Within DFT-PBEsol, diffusion of the pair of substitutional S and a vacancy on Ti sites in bulk C54 TiSi2 (remark: not checked against measurements; the defect's lowest form includes an antisite, and might come apart; a path might leave an antisite behind) is found to have a migration barrier of 2.91 eV.
Interstitial indium diffusion in TaN in #187 was studied in PBEsol on r²SCAN geometries (remark: not checked against measurements), where its migration barrier (within the (001) plane) equals 3.52 eV, its upper bound on the migration barrier (in all three dimensions) equals 3.88 eV, its solution energy at the highest saddle (against bulk In) equals 18.66 eV, its energy of the true interstitial above the lowest form, where it takes a host atom's site equals 0.64 eV and its migration barrier as a true interstitial, never resting on a host atom's site equals 3.07 eV.